First-principles data

| formula | space group | method | result |
|---|---|---|---|
| ThTi2N4 | I-42d | r²SCAN | mean atomic volume 12.9 Å^3/atom |
| triclinic sulfuric acid monohydrate | P$\bar{1}$, No. 2 | r²SCAN | theoretical band gap 6.45 eV |
| orthorhombic Eu1 F3 Rb1 | Pnma, No. 62 | GGA-PBE | mean atomic volume 21.1 Å^3/atom |
| cubic H6 Pd1 Rb2 | Fm$\bar{3}$m, No. 225 | r2SCAN+rVV10 | mean atomic volume 16.7 Å^3/atom |